Computed values

derived from the RPA on formation and cohesion (on r2SCAN's orbitals) run on Nb3Ru5B2 in P4/mbm finished: −ΔHf per unit mass (RPA) = 0.583 kJ/g